Computed values

With SCAN0, we obtain for Al2Ba2CaP4 in #12 a calculated band gap of 1.92 eV.
With HSE06, we obtain for a (10-10) surface slab of GeIn2La3 (about 9 Å thick, orientation given in the ordered crystal's axes, with gallium in place of the outermost indium) a calculated band gap of 0.00 eV.
Calculations on the Cu4Ni4Pt (100) surface in #139 (3.8 Å thick) with r2SCAN yield a calculated band gap of 0.00 eV.
Calculations on MgScY2 in #123 with HSE06 yield a calculated band gap of 0.00 eV.